Calculated properties

A neutral tin self-interstitial (Sn_i) in tetragonal Sn5La8P [I-4] (28-atom cell) was studied in PBEsol, where its DOS within ~0.4 eV of EF equals 0.790 states/eV per atom.
Silver substituting for gold (Ag_Au) in B11 AuTi [P4/nmm] (25% Ag) was studied in mBEEF, where its DOS within ~0.4 eV of EF equals 0.550 states/eV per atom.
orthorhombic PdZr2Si2 [Immm] was studied in HSEsol, where its DOS within ~0.4 eV of EF equals 0.458 states/eV per atom.
Within PBEsol, cobalt substituting for nickel (Co_Ni) in cubic NiMo3 [Pm-3n] (1 in 8) is found to have a DOS within ~0.4 eV of EF of 1.107 states/eV per atom.
A neutral Y-on-Mg antisite in MgY2Pd3Al4 [P-4m2] (40-atom cell) was studied in SOGGA11, where its DOS within ~0.4 eV of EF equals 0.580 states/eV per atom.
Within HSE06, phosphorus substituting for germanium (P_Ge) in orthorhombic GeCu2O4 [Fddd] (1 in 4) (remark: not the ground state) is found to have a DOS within ~0.4 eV of EF of 0.157 states/eV per atom, a near-EF spin polarization of -99.98 %, a net spin magnetisation per cell of 7 μ_B and a largest local magnetic moment (spin contribution) of 0.690 μ_B.
Cr3FeCo8 [Cm] was studied in r2SCAN (remark: doubtful: a missing or small moment may come from starting with too little spin, or none), where its DOS within ~0.4 eV of EF equals 1.181 states/eV per atom.
A neutral titanium antisite on the beryllium site (Ti_Be) (12-fold site) in monoclinic TiBe12 [C2/m] (26-atom cell) was studied in r2SCAN, where its DOS within ~0.4 eV of EF equals 0.213 states/eV per atom.
Within optB88-vdW, orthorhombic MoWNb2Si8 [Cmm2] is found to have a DOS within ~0.4 eV of EF of 0.264 states/eV per atom.
Within PBEsol, a neutral palladium antisite on the tantalum site (Pd_Ta) in tetragonal ZnPd6Ta [P4/mmm] (32-atom cell) is found to have a DOS within ~0.4 eV of EF of 0.738 states/eV per atom.
P substituting for B in La3Pt9ZnB2 [P-3m1] (1 in 4) was studied in r2SCAN+SOC, where its DOS within ~0.4 eV of EF equals 0.284 states/eV per atom.
Within r2SCAN, F substituting for N (site 2 of 2) in Nb6CN2 [P312] (1 in 6) is found to have a DOS within ~0.4 eV of EF of 0.381 states/eV per atom.
Indium substituting for aluminum (In_Al) in rhombohedral AlRu2BiO6 [R3] (1 in 4) was studied in HSE06, where its DOS within ~0.4 eV of EF equals 0.142 states/eV per atom, its near-EF spin polarization equals -53.62 %, its net spin magnetisation per cell equals 8 μ_B and its largest local magnetic moment (spin contribution) equals 1.237 μ_B.
Rhodium substituting for niobium (Rh_Nb) in cubic niobium monoxide [Pm-3m] (8.33% Rh) was studied in LDA, where its DOS within ~0.4 eV of EF equals 0.490 states/eV per atom, its net spin magnetisation per cell equals 0.000 μ_B and its largest local magnetic moment (spin contribution) equals 0.000 μ_B.
Within PBEsol, boron substituting for carbon (B_C) in tetragonal RuU2C2 [I4/mmm] (1 in 10) is found to have a DOS within ~0.4 eV of EF of 1.573 states/eV per atom and a largest local magnetic moment (spin contribution) of 0.000 μ_B.
tetragonal RhCaN [P4_2/mmc] was studied in LDA, where its DOS within ~0.4 eV of EF equals 0.432 states/eV per atom.
Aluminum substituting for gallium (Al_Ga) (next to 1 Fe and 10 Ga) in orthorhombic Ga12FeMn [Amm2] (1 in 24) was studied in LDA (remark: doubtful: the cells may differ in a second way, such as a distortion that only some of them made, so their differences needn't come from the stated change), where its DOS within ~0.4 eV of EF equals 0.374 states/eV per atom.
Within LDA, tetragonal tin ditelluride [P4_2/nmc] (remark: doubtful: it relaxed to a cell whose proportions differ from the given one's by over 8%) is found to have a DOS within ~0.4 eV of EF of 0.326 states/eV per atom, a Hill-averaged shear modulus GH of 8.75 GPa, a Young's modulus E in the Hill approximation of 24.17 GPa, an elastic stiffness coefficient c11 of 51.90 GPa, an elastic stiffness coefficient c12 of 27.67 GPa and an elastic stiffness coefficient c13 of 28.95 GPa.
Lead substituting for palladium (Pb_Pd) (11-fold site) in hexagonal Pd2Ge (16.7% Pb) was studied in r2SCAN, where its DOS within ~0.4 eV of EF equals 0.348 states/eV per atom.
tetragonal In2ZnBa4 [I4/mmm] was studied in mBEEF, where its DOS within ~0.4 eV of EF equals 0.903 states/eV per atom.
Barium substituting for strontium (Ba_Sr) in orthorhombic Pd4Sr2GeAs3 [C222] (1 in 6) was studied in optB88-vdW, where its DOS within ~0.4 eV of EF equals 0.528 states/eV per atom.
Si5C [P-4m2] was studied in HSE06, where its DOS within ~0.4 eV of EF equals 0.016 states/eV per atom.
monoclinic Ga2In4As3Sb3 [Pm] was studied in r2SCAN, where its DOS within ~0.4 eV of EF equals 0.054 states/eV per atom.
Within PBEsol, a neutral aluminum antisite on the copper site (Al_Cu) (next to 4 Al, 2 Cu and 2 V) in orthorhombic Al2Cu5V [Pmmm] (32-atom cell) is found to have a DOS within ~0.4 eV of EF of 0.471 states/eV per atom, a net spin magnetisation per cell of 0.000 μ_B and a largest local magnetic moment (spin contribution) of 0.722 μ_B.
Zinc substituting for nickel (Zn_Ni) (site 3 of 4) in tetragonal GaNi9Sc2 [P4/mmm] (1 in 36) was studied in r2SCAN, where its DOS within ~0.4 eV of EF equals 0.608 states/eV per atom, its near-EF spin polarization equals -46.30 % and its largest local magnetic moment (spin contribution) equals 0.453 μ_B.
A neutral Mg vacancy in BaSrMg4 [F-43m] (24-atom cell) was studied in SCAN+rVV10, where its DOS within ~0.4 eV of EF equals 0.797 states/eV per atom.
Li substituting for Au in Sc5Co2Au [Fmmm] (1 in 4) was studied in PBEsol, where its DOS within ~0.4 eV of EF equals 1.027 states/eV per atom.
Within HISS, magnesium substituting for tungsten (Mg_W) in hexagonal Rh3W [P6_3/mmc] (1 in 6) is found to have a DOS within ~0.4 eV of EF of 0.466 states/eV per atom.
Mo3Se3I [R-3] was studied in GFN1-xTB (tight binding), where its DOS within ~0.4 eV of EF equals 1.071 states/eV per atom.
Within OFR2, a neutral vacancy on the copper sublattice (V_Cu) (6-fold site) in trigonal Sn2Cu4Sc3 [P31m] (27-atom cell) is found to have a DOS within ~0.4 eV of EF of 0.608 states/eV per atom.
Within v2-sregTM, tetragonal FeNb4P [P4/mcc] is found to have a DOS within ~0.4 eV of EF of 0.945 states/eV per atom.
Tin substituting for cobalt (Sn_Co) (12-fold site) in hexagonal Al5Co2 [P6_3/mmc] (1 in 8) was studied in HSEsol, where its DOS within ~0.4 eV of EF equals 0.282 states/eV per atom.